Calculated properties

crystal & space group & theory & remark & formation energy [eV per atom] & experiment \\
\hline
Li2RhInO4 & P-3m1 & SCAN & - & -1.6 & - \\
cubic NbO$_{2}$ & Fm$\bar{3}$m & DFT-PBEsol & - & -2.5 & Nb2O4 (I41/a): formation enthalpy = -387.8 kcal/mol (298 K) \\
trigonal Ge$_{11}$Si & P3m1 & r2SCAN+D3(BJ) & - & 0.0 & - \\
trigonal Mo$_{3}$Ti$_{3}$C$_{2}$N$_{4}$ & P3m1 & DFT (r2SCAN) & - & -0.9 & - \\
tetragonal InYN$_{2}$ & I4/mmm & DFT (r2SCAN) & doubtful: it includes the strain energy of another functional's geometry & -0.9 & - \\
BaCaHf$_2$O$_6$ & No. 123 & DFT-PBE & - & -3.3 & - \\
hexagonal AuCs$_{3}$S & P6$_{3}$/mmc & DFT (r2SCAN) & - & -0.7 & - \\
trigonal Ni$_{3}$Si$_{5}$Sb & P3m1 & SevenNet-0 (machine-learned potential) & - & -0.3 & - \\
orthorhombic VNbTi$_{2}$Si$_{4}$ & Pmmm & DFT (LDA) & doubtful: it includes the strain energy of another functional's geometry & -0.5 & - \\
monoclinic Ta$_{2}$S$_{5}$ & C2/m & DFT (r2SCAN) & - & -0.8 & - \\
anti-K2NiF4-type Sr$_{4}$Sb$_{2}$O & - & DFT (r2SCAN) & - & -1.8 & - \\
trigonal LuLaO$_{3}$ & P3m1 & DFT-PBE & - & -3.4 & - \\
trigonal Ga$_{3}$Bi$_{2}$InN$_{6}$ & P31m & DFT-PBE & doubtful: it includes the strain energy of another functional's geometry & 0.3 & - \\
hexagonal VN & P6$_{3}$mc & DFT-PBEsol & doubtful & -1.0 & VN (Fm-3m): formation enthalpy = -217.5 kJ/mol (298 K) \\
rhombohedral SnGeBi$_{2}$S$_{5}$ & R3m & DFT (LDA) & - & -0.4 & - \\
CuIn & R-3m & DFT (r2SCAN) & - & 0.2 & - \\